Computed values

1. WCrN2 (space group No. 156): MACE-MPA-0 (machine-learned potential) (remark: doubtful: it relaxed to a cell whose proportions differ from the given one's by over 8%) mean atomic volume 10.5 Å³ per atom
2. BeCdNCl (space group No. 156), 5 GPa: LDA mean atomic volume 15.2 Å³ per atom
3. layered LiCoO2 (space group R-3m), +1.5% uniaxial strain along [0001]: LDA elastic strain energy 1.044 meV/atom, uniaxial stress σ (positive in tension) 3.016 GPa
4. MnPt5Ni6 (space group No. 123): PBEsol mean atomic volume 12.6 Å³ per atom